First-principles data

Calculations on Ti5NbN6(1 0 0) (No. 12) (19.1 Å thick layer) with rev-vdW-DF2 (remark: doubtful: it includes the strain energy of another functional's geometry) yield an E_surf of 1.66 J/m^2.
Calculations on ScIn5Y2N8 (No. 6) with r2SCAN yield an E_mix (ref. Sc3YN4 and In3YN4, both P21/m) of 13.46 meV atom⁻¹.